| Compound | Space group | Functional | Elastic stiffness constant C44 [GPa] | VRH Poisson's ratio | Polycrystalline P-wave velocity [km/s] | Transverse elastic wave velocity in the polycrystal [km/s] | Debye temperature from elastic constants [K] |
|---|---|---|---|---|---|---|---|
| AlCd2NaS4 | I-42m, No. 121 | MACE-MPA-0 (machine-learned potential) | 25.91 | 0.344 | 4.224 | 2.059 | 236.4 |
| AuCoO2 | R-3m | PBEsol | 39.52 | 0.354 | 5.294 | 2.516 | 381.4 |
| CaIr2SiPb | I4mm, No. 107 | PET-OMAD-S (machine-learned potential) | 41.78 | 0.295 | 3.816 | 2.059 | 254.0 |
| In2Rh | Fm-3m, No. 225 | r2SCAN | 31.60 | 0.366 | 4.132 | 1.900 | 230.5 |